| Compound | Space group | System | Functional | Result |
|---|---|---|---|---|
| orthorhombic V$_{6}$Ni$_{3}$Pt | Amm2 | under 8 GPa pressure | DFT-r2SCAN | volume 12.1 Å³/atom |
| Rb2ZnCdAs2 | P-4m2 | on the lattice of Cs2ZnCdAs2 | DFT-PBEsol | theoretical band gap 0.00 eV |
| tetragonal ordered MnSn$_{0.5}$Ge$_{0.5}$ | I4mm | biaxial ε$_{∥}$ = +2%, (001) plane | DFT-PBEsol | density of states within about 0.2 eV of the Fermi level 0.717 states/eV per atom; mean Fermi velocity 1.368 10⁵ m/s; energy relative to the unstrained cell 9.896 meV/atom; mean in-plane stress, positive in tension 5.105 GPa |
| hexagonal Y$_{2}$SnC | P6$_{3}$/mmc | -3.6% strain along the [11$\bar{2}$0] axis, no transverse cell relaxation | DFT-r2SCAN | mean distance to the nearest neighbour 2.661 Å; shortest distance from Sn to its first shell of neighbours 3.302 Å; longest distance from Sn to its first shell of neighbours 3.606 Å |